Q: What does MACE-MPA-0 (machine-learned potential) give for BaLi2O4Sn in I-42m?
A: The elastic modulus C44 is 24.69 GPa, the VRH Poisson's ratio is 0.308, the longitudinal wave velocity of the polycrystalline aggregate is 4.715 km/s, the transverse elastic wave velocity in the polycrystal is 2.485 km/s and the elastic-constant Debye temperature TD is 339.1 K.

Task: estimate the SevenNet-l3i5 (machine-learned potential) result for Cd2S3Se2Zn3 in R3m.
Answer: elastic modulus C44 14.91 GPa, VRH Poisson's ratio 0.354, longitudinal wave velocity of the polycrystalline aggregate 4.164 km/s, transverse elastic wave velocity in the polycrystal 1.977 km/s and elastic-constant Debye temperature TD 229.7 K

Task: estimate the MACE-MPA-0 (machine-learned potential) result for Ag2CuO2Se2Sr2 in I4/mmm.
Answer: elastic modulus C44 27.43 GPa, VRH Poisson's ratio 0.277, longitudinal wave velocity of the polycrystalline aggregate 3.993 km/s, transverse elastic wave velocity in the polycrystal 2.218 km/s and elastic-constant Debye temperature TD 277.5 K

Q: What does PET-OMat-S (machine-learned potential) give for C2Mo3N2Ta in R-3m?
A: The elastic modulus C44 is 44.61 GPa, the VRH Poisson's ratio is 0.398, the longitudinal wave velocity of the polycrystalline aggregate is 6.328 km/s, the transverse elastic wave velocity in the polycrystal is 2.607 km/s and the elastic-constant Debye temperature TD is 400.8 K.

Task: estimate the MACE-MPA-0 (machine-learned potential) result for RbZn4P3 in R-3m.
Answer: elastic modulus C44 18.27 GPa, VRH Poisson's ratio 0.289, longitudinal wave velocity of the polycrystalline aggregate 4.196 km/s, transverse elastic wave velocity in the polycrystal 2.287 km/s and elastic-constant Debye temperature TD 273.7 K

Q: What does optPBE-vdW give for GaSc3 in Pm-3m?
A: The elastic modulus C44 is 41.43 GPa, the VRH Poisson's ratio is 0.263, the longitudinal wave velocity of the polycrystalline aggregate is 5.276 km/s, the transverse elastic wave velocity in the polycrystal is 2.990 km/s and the elastic-constant Debye temperature TD is 358.9 K.

Task: estimate the PET-OMat-S (machine-learned potential) result for CuIn4 in I41/a.
Answer: elastic modulus C44 7.24 GPa, VRH Poisson's ratio 0.382, longitudinal wave velocity of the polycrystalline aggregate 2.395 km/s, transverse elastic wave velocity in the polycrystal 1.045 km/s and elastic-constant Debye temperature TD 122.0 K

Task: estimate the PET-OMat-S (machine-learned potential) result for CdZrN2 in I41/amd.
Answer: elastic modulus C44 90.09 GPa, VRH Poisson's ratio 0.304, longitudinal wave velocity of the polycrystalline aggregate 6.093 km/s, transverse elastic wave velocity in the polycrystal 3.235 km/s and elastic-constant Debye temperature TD 456.0 K

Q: What does PET-MAD-S 1.6 (machine-learned potential) give for RuSn2 in I4/mcm?
A: The elastic modulus C44 is 49.98 GPa, the VRH Poisson's ratio is 0.297, the longitudinal wave velocity of the polycrystalline aggregate is 4.341 km/s, the transverse elastic wave velocity in the polycrystal is 2.333 km/s and the elastic-constant Debye temperature TD is 288.1 K.

Q: What does PET-OMAD-S (machine-learned potential) give for S6Se2TiZr3 in R-3m?
A: The elastic modulus C44 is 26.73 GPa, the VRH Poisson's ratio is 0.235, the longitudinal wave velocity of the polycrystalline aggregate is 4.298 km/s, the transverse elastic wave velocity in the polycrystal is 2.531 km/s and the elastic-constant Debye temperature TD is 297.5 K.

Q: What does EAM (force field) give for AlAuCu2 in P4/mmm (in the PdCu2Al lattice) (remark: doubtful: it relaxed to a cell whose proportions differ from the given one's by over 8%)?
A: The elastic modulus C44 is 56.45 GPa and the VRH Poisson's ratio is 0.361.

Q: What does PET-OMat-S (machine-learned potential) give for CoAg6Al in P4/mmm (remark: not the ground state)?
A: The elastic modulus C44 is 45.87 GPa, the ω_max(Γ) of the simulation cell is 192.8 1/cm, the VRH Poisson's ratio is 0.370, the longitudinal wave velocity of the polycrystalline aggregate is 3.817 km/s, the transverse elastic wave velocity in the polycrystal is 1.735 km/s and the elastic-constant Debye temperature TD is 227.7 K.

Q: What does PET-OMat-S (machine-learned potential) give for AgAl5Ni4 in P4/mmm?
A: The elastic modulus C44 is 82.23 GPa, the VRH Poisson's ratio is 0.319, the longitudinal wave velocity of the polycrystalline aggregate is 5.930 km/s, the transverse elastic wave velocity in the polycrystal is 3.058 km/s and the elastic-constant Debye temperature TD is 434.6 K.

Q: What does PET-MAD-S 1.6 (machine-learned potential) give for HgPb3Te4 in P4/mmm?
A: The elastic modulus C44 is 11.02 GPa, the VRH Poisson's ratio is 0.291, the longitudinal wave velocity of the polycrystalline aggregate is 2.803 km/s, the transverse elastic wave velocity in the polycrystal is 1.520 km/s and the elastic-constant Debye temperature TD is 156.5 K.

Task: estimate the SevenNet-l3i5 (machine-learned potential) result for Al2C2HfZr3 in P-3m1.
Answer: elastic modulus C44 67.70 GPa, VRH Poisson's ratio 0.287, longitudinal wave velocity of the polycrystalline aggregate 5.713 km/s, transverse elastic wave velocity in the polycrystal 3.123 km/s and elastic-constant Debye temperature TD 400.4 K

Q: What does PET-OMAD-S (machine-learned potential) give for V2GaGe in P63/mmc?
A: The elastic modulus C44 is 131.1 GPa and the VRH Poisson's ratio is 0.276.